Calculated properties

Crystal, Symmetry, System, Theory, Remark, Isotropic hyperfine parameter a for ²⁷Al [MHz], ²⁷Al dipolar hyperfine coupling b (A_∥ = a_iso + 2b) [MHz]
wurtzite aluminium nitride, #186, "defect pair of a Li atom occupying an Al lattice site and an Y atom occupying an Al lattice site, charge -1, spin 1/2, about Cs symmetry, nucleus: Al with 4 N at 1.84 to 1.91 Å, 4.67 Å from the atom with the most spin, mean of 2 alike", r²SCAN on HSE06 geometries, the isotropic part lacks core polarization, 1.64, 1.16
α-aluminium oxide, #167, "defect pair of a Cl atom occupying an O lattice site and the O self-interstitial, charge 0, spin 1/2, about C1 symmetry, nucleus: Al with 4 O at 1.77 to 1.85 Å and 1 Cl at 2.28 Å, 2.93 Å from the atom with the most spin", HSE, this charge is never the stable one; the isotropic part lacks core polarization, -15.3, 0.90